Calculations on NH3 adsorbed on a full inhibitor layer of acetic acid (bound by AcOH → C2H3O2* + ½ H2; 7.4 per nm²) on clean tungsten (110) surface (1.48 nm² cell) with transition-state theory on optB88-vdW//r²SCAN+rVV10 (remark: r2SCAN+rVV10 missed its lab check on layers' densities and losses) yield an Arrhenius activation energy E_a,des for desorption of the intact molecule, T = 250 °C of 0.09 eV, a log10(k_des/s⁻¹) for molecular desorption at 150 °C of 12.3, a log10(k_des/s⁻¹) for molecular desorption at 250 °C of 12.5, a log10(k_des/s⁻¹) for molecular desorption at 350 °C of 12.6 and a log10(k_des/s⁻¹) for molecular desorption at 450 °C of 12.7.
Calculations on the ionization of [SnF3(OH)(H2O)2] in water to its conjugate base [SnF3(OH)2(H2O)]⁻ and H⁺ with ωB97M-V/SMD//B3LYP-D4 with 12 explicit outer waters (remark: this method missed its lab check; the method's mean absolute error on like measurements is 1.6 log units) yield a pKa value at 25 °C of 3.9 and a standard reaction Gibbs energy at 25 °C of 22.1 kJ/mol.
With r²SCAN+rVV10 on rescaled rev-vdW-DF2 geometries, we obtain for the CoSi(100) slab with one H atom substituted at the Si site 3.0 Å below its Co/Si-terminated surface (H sits at the side of the vacancy, whose formation is included) (remark: the same calculation in rev-vdW-DF2 missed its lab check on pure metals; the slab may have a lower magnetic state; the clean slab may be magnetic) a substitution energy (H taken from gaseous ½ H2, Si returned to solid Si) of 2.17 eV.
With r²SCAN with half a core hole, we obtain for an O atom (of a hydroxyl; neighbours Zn at 2.00 Å (which has 4 O), In at 2.16 Å (5 O), In at 2.60 Å (6 O); H at 0.977 Å; 0.98 Å from the defect) at interstitial H (charge +1; as a hydroxyl; nearest metals Zn at 2.3 Å, In at 2.5 Å, Zn at 2.8 Å, In at 2.9 Å and Zn at 3.1 Å) in InGaZnO4 quenched into the amorphous state at 270 K ps⁻¹ (1 eV broadening, energy scale calibrated to ZnO's measured peak) (remark: such values missed their lab check; a learned potential made the glass) an O K-edge absorption threshold (taken at a cross-section of 0.25 Mb) of 533.34 eV, an O K-edge XAS centroid (528–548 eV) of 539.80 eV, an O K-edge XANES peak energy (peak 1 of 2) of 537.0 eV and an O K-edge XAS peak position (peak 2 of 2) of 540.3 eV.
Calculations on the point defect C_{i} in alpha-quartz SiO2 [P3221] (net spin 0 μB at charge 0 and 1 μB at charge -1) with DD-r²SCAN (remark: one vibration describes it poorly; such values missed their lab check) yield a Huang–Rhys factor for lattice relaxation after the charge-state change -1 → 0, evaluated in charge state 0 of 90, an effective phonon energy ħΩ in charge state 0, along the 0/-1 configuration coordinate of 24 meV, a Huang–Rhys factor for lattice relaxation after the charge-state change 0 → -1, evaluated in charge state -1 of 41, an effective phonon energy ħΩ in charge state -1, along the 0/-1 configuration coordinate of 36 meV, a PL band width W(0 K) for electron capture by the 0 state of 0.54 eV and a full width at half maximum of the emission band at 0 K for hole capture at charge -1 of 0.63 eV.
Calculations on C substituting for As at the Ga core of the Lomer edge dislocation in GaAs [F-43m] (Burgers vector 1/2⟨110⟩, line along ⟨110⟩, glide plane (001), core structure: 5/7 ring, one defect per 16.0 Å of line) with r²SCAN (remark: not checked against measurements; includes the potential of a charged line, which depends on the cell; the crystal between the cell's cores is strongly sheared) yield a Fermi level above the bulk VBM at which the defect at the core changes between charge states +1 and -1 of 0.31 eV.
Calculations on Ta(NtBu)(NEt2)3 adsorbed on hydroxylated monoclinic HfO2(-111), with 2.3 terminal OH and 2.3 bridging OH per nm² (coverage 0.57 per nm², intact) with r²SCAN+rVV10 (remark: at best metastable, as a reacted form is lower in r2SCAN+rVV10) yield a net atoms-in-molecules (Bader) charge on the adsorbate of 0.03 e and an adsorbate-induced shift of the vacuum level of -0.38 eV.
Calculations on the first intermediate in the aqueous cleavage of the Si-O bond of Si(OSiH3)2(OCH3)-OSiH3 (a cluster model of SiO2) by acid hydrolysis with H3O⁺ (3 further explicit waters, etchant at 1 mol/L, associative path; at this point: adduct) with ωB97M-V/SMD//B3LYP-D4 yield a Wiberg bond order (WBO) of the silicon–oxygen bond to the leaving group of 0.72, an IAO net charge q(Si) of the central atom of 1.88 e and a leaving-oxygen IAO charge of -1.01 e.